Relaxed structures from a DFT study of the aqueous cleavage of the Si-N bond of Si(OH)3-N(SiH3)2 (a cluster model of silicon nitride) by water (helped by HF); 3 further explicit waters

They can include metastable forms and fragments. Learned potentials proposed many of the starting structures.

The reactants' complex (1 F, 18 H, 1 N, 7 O and 3 Si atoms, singlet), relaxed in B3LYP-D4 in a continuum of water:
30
pbc="F F F"
O -0.352 -1.224 -0.633
Si -0.103 0.369 -0.868
O 1.457 0.802 -0.677
O -1.075 1.161 0.218
N -0.619 0.805 -2.446
Si 0.205 0.185 -3.857
Si -1.997 1.855 -2.677
O -2.378 -0.114 2.277
F 1.363 0.579 3.685
O 2.762 -0.162 1.495
O 1.138 -2.35 1.335
O -0.202 -1.19 3.406
H 0.167 -1.695 0.067
H 1.963 0.477 0.112
H -0.861 2.075 0.463
H 1.261 -0.753 -3.411
H 0.826 1.284 -4.64
H -0.743 -0.531 -4.747
H -2.135 2.055 -4.142
H -3.247 1.252 -2.155
H -1.799 3.173 -2.028
H -1.043 -0.829 3.003
H -2.987 -0.769 1.903
H 3.724 -0.074 1.563
H -1.977 0.339 1.498
H 2.387 0.203 2.33
H 1.906 -1.731 1.374
H 1.502 -3.246 1.273
H 0.212 -1.747 2.7
H 0.642 -0.198 3.579
